DFT results

Calculations on an H atom (of a hydroxyl; nearest O at 0.975 and 1.97 Å; its O has Ga at 1.88 Å (which has 4 O), Ga at 2.02 Å (5 O)) at interstitial H (charge -1; as a hydroxyl; nearest metals Ga at 2.4 Å, Ga at 2.4 Å, In at 3.0 Å, In at 3.0 Å and Zn at 3.3 Å) in amorphous In-Ga-Zn-O (In:Ga:Zn = 3:1:1) with HSE06 on r2SCAN geometries (remark: such values missed their lab check, which had only other elements; a learned potential made the glass; metals trap two of the electrons, and in HSE06 such forms are almost never as stable as charge +1; includes a lasting rearrangement of the glass) yield a ²H QCC (C_Q) of 0.262 MHz and an electric-field-gradient (EFG) asymmetry η of 0.10.
Calculations on an H atom (neighbours Ga at 1.56 Å (which has 3 O), Zn at 2.11 Å (4 O); nearest O at 2.54 and 2.69 Å) at an O vacancy holding one H (charge +1; as H on metal; the missing O was bonded to 2 Ga and 1 Zn; nearest metals Ga at 1.6 Å, Zn at 2.3 Å, Ga at 2.8 Å, Ga at 2.8 Å and Ga at 3.2 Å) in amorphous Ga-Zn oxide (Ga:Zn = 5:1) with HSE06 on r2SCAN geometries (remark: such values missed their lab check, which had only other elements; a learned potential made the glass) yield a ²H QCC (C_Q) of 0.079 MHz and an electric-field-gradient (EFG) asymmetry η of 0.11.